formula & symmetry & case & method & work function [eV] \\
\hline
HfZrAsP (11$\bar{2}$0) & R3m, rhombohedral & film thickness 7.3 Å & N12 & 3.60 \\